Calculated properties

Formula  Space group  System  Method  Calculated E_gap [eV]
Cu3 Mg2 O6  C2/m  -  r²SCAN  0.31
Cl10 Cr1 Ni4  Pnnm  -  r2SCAN+U+rVV10  0.76
Co1 Ge2 O6 Rb1  R3  -  HSE  5.00
Cd3 Po1 Te3 Tl2  P-3m1  -  HSE  0.64
Li2 Mg1 Si1  F-43m  start: r²SCAN  GW (G₀W₀@r2SCAN)  0.61
Au1 K1 Se1  P-6m2  -  HSE  0.00
cubic lead(II) zirconate  -  -  HSE  3.48
tetragonal lithamide  -  -  DD-r2SCANH  6.95
Cu4 Ra1 Se4 Sn1  Amm2  -  HSE  1.25
ordered Rb₀.₅K₀.₅I  R-3m  -  HSE  4.96
Hg4MnS5  R3m  -  r2SCAN+rVV10  0.18
FeSnO3(OH)  Pmc21  -  r2SCAN+U  2.54